DFT-r2SCAN run on GaTi4C2 (R-3m) finished: formation energy = -0.8 eV/atom
DFT-HSE06 run on V2Si2O7 (P-1) finished: formation energy = -2.8 eV/atom
DFT-r2SCAN run on NiMg2La (Cmcm) finished: formation energy = -0.2 eV/atom
DFT-r2SCAN run on ZnMn3C (Pm-3m) finished: formation energy = -0.1 eV/atom